Calculated properties

| Compound | Space group | System | Method | Remark | Result |
|---|---|---|---|---|---|
| TiPd4 | I4/m | - | hybrid DFT (HSE06) | doubtful: it includes the strain energy of another functional's geometry | formation energy -0.59 eV/atom |
| Cs2La2SSe3 | P3m1 | - | hybrid DFT (HSE06) | - | theoretical largest energy gap near the Fermi level 2.995 eV; theoretical electronic gap between occupied and empty levels 2.995 eV |
| (100)-oriented Pd2La2Mg3 surface | C2/m | d_slab = 14.4 Å | DFT (PBEsol) | - | workfunction 3.02 eV |
| Pd6YCa | P4/mmm | neutral point defect V_{Pd} (next to 2 Ca, 8 Pd and 2 Y), 32-atom cell, chemical potentials of the pure elements | DFT (PBEsol) | - | formation energy 1.32 eV |
| elpasolite NaCs2SbCl6 | - | neutral point defect V_{Cs}, simulation box of 30 atoms | DFT (r2SCAN) | - | mean outward relaxation of the nearest neighbours around the defect 0.073 angstrom; largest host-atom relaxation distance 0.124 angstrom |
| YIrGe | Pnma | (110) surface, 7.2 Å film | r²SCAN+SOC | - | workfunction 3.82 eV |
| Al5RhRu4 | - | thin (110)-oriented layer, ~9 Å thick ({310} of the parent cubic lattice), outermost Al replaced by In | DFT (r2SCAN) | - | DOS within ~0.2 eV of E_F 0.763 states/eV per atom |
| magnesium carbodiimide | R-3m | - | DFT (r2SCAN) | - | m_e* 0.94 m_e |
| MgIn3Sn2 | Cmmm | (010) surface, 21.4 Å film | DFT (r2SCAN) | doubtful | DOS within ~0.2 eV of E_F 0.390 states/eV per atom |
| Ga8S8TeSe3 | Pmm2 | - | hybrid DFT (HSE06) | - | energy relative to the composition-weighted average of Ga2S2Te and Ga2S2Se in their I41md forms 2.002 meV/atom |
| Fe2CaSiP | - | thin (100)-oriented layer, t ≈ 8 Å, outermost Ca atoms replaced with Ba | DFT (r2SCAN) | doubtful: the cell isn't fully relaxed | workfunction 2.87 eV |
| NbZrHfS6 | P312 | ultrathin sheet, 1-layer slab | r²SCAN+D3(BJ) | - | energy of cleavage 0.39 J/m2 |
| BaPtAl6 | P4/mmm | neutral H interstitial, 32-atom cell | DFT (r2SCAN) | - | largest host-atom relaxation distance 0.179 angstrom |
| Ge7S3Se4 | Cm | neutral point defect V_{S} (site 1 of 3), 42-atom cell, chemical potentials of the pure elements | DFT (LDA) | doubtful: it includes the strain energy of another functional's geometry | formation energy 2.75 eV |
| (100)-oriented Pd3Ca2 surface | P4/mbm | d_slab = 10.5 Å | DFT (r2SCAN) | - | γ_surf 1.03 J/m2 |
| Cs3K2AuAs2 | - | (11-20) film, about 9 Å thick (on the ordered crystal's own axes), with Ag for the outermost Au | hybrid DFT (HSE06) | - | E_vac − E_VBM 2.57 eV |